Simulation summary

A (0001) slab of SnGa₃KP₄ [#156] was studied in r2SCAN+rVV10 (remark: may be polar), where its surface energy equals 0.7 J/m2.
A (100) slab of Bi₃In₄ [#220] was studied in r2SCAN+rVV10 (remark: perhaps lowered by a distortion), where its surface energy equals 0.6 J/m2.
Within r2SCAN, a (021) slab of HfO₂ [#60] is found to have a surface energy of 1.6 J/m2.
The (201) surface of Ag2PdO3 [C2/m] was studied in r2SCAN, where its surface energy equals 0.8 J/m2.
Within r2SCAN+rVV10, a (011̄2) slab of delafossite InCuO₂ is found to have a surface energy of 1.0 J/m2.
Within r2SCAN, the (102) surface of Nb3W [Pmma] is found to have a surface energy of 2.8 J/m2.
Within r2SCAN, a (111) slab of CaF2-type NiSi₂ (spin polarisation off) is found to have a surface energy of 1.1 J/m2.
Within r2SCAN+rVV10, a (101) slab of alpha-AgSbS₂ [#15] is found to have a surface energy of 0.4 J/m2.